Computed values

We ran r²SCAN+rVV10 on a surface O atom (bonded to 2 Hf, and to B of the adsorbate; 0.3 Å below the adsorbate-free surface's top heavy atom) beside intact adsorbed BF3 on aminated monoclinic HfO2(001), with 3.8 bridging NH2 and 3.8 bridging OH per nm² (coverage 0.95 per nm²) (remark: the surface is metastable, as it has a lower form) and found that its smallest bond length d(O–Hf) is 2.03 Å, its max. O-Hf bond distance is 2.16 Å and its O(surface)-B(adsorbate) bond distance is 1.46 Å.